Simulation summary

Crystal	Symmetry	Functional	Result
triclinic CoNi$_3$Pt$_4$	P1	EAM (force field)	G$_{VRH}$ 55.78 GPa; aggregate Young's modulus Y (VRH) 154.2 GPa; ω$_{max}$(Γ) of the simulation cell 255.9 1/cm; ΔE$_{mix}$ vs. C2/m NiPt and C2/m CoPt 0.792 meV per atom; ν$_H$ 0.382; aggregate compressional wave velocity V$_P$ 4.189 km/s
tetragonal ordered CdS$_{0.5}$Se$_{0.5}$	I$\bar{4}$2d	DFT (r2SCAN)	G$_{VRH}$ 16.10 GPa; aggregate Young's modulus Y (VRH) 44.10 GPa; C$_{11}$ 68.23 GPa; C$_{12}$ 50.47 GPa; C$_{13}$ 50.56 GPa; C$_{33}$ 68.20 GPa